We ran ωB97M-V//r2SCAN+rVV10 with a CCSD(T) cluster correction on the etch step (*N)SiF3 + *Si-F → *N-*Si + SiF4(g), where the two that stay were already bonded before the step (SiF4 leaving, with a neighbour's F; once the site has reacted with 2 HF) on β-phase Si3N4(0001) with surface densities of 6.0 nm⁻² for fluorine and 6.0 nm⁻² for NH (1.50 nm² supercell) (remark: r2SCAN+rVV10 missed its lab check on barriers; a higher saddle may lie on the way; the product is barely a minimum; the saddle covers only part of the step) and found that its reverse barrier (from the adsorbed products) is 0.06 eV.

When the reaction BH2* + H* → BH* + H2(g) (elimination from an adsorbed fragment; the group's H leaves with the other site's H) at the two atoms of one dimer (Si-BH2 and Si-H) on 2×1-reconstructed Si(001), otherwise H-terminated (2.36 nm² supercell) is calculated with RPBE//r2SCAN+rVV10 (remark: not checked against measurements; the path's product lies well above the lowest), the reverse barrier (from the adsorbed products) is 0.66 eV.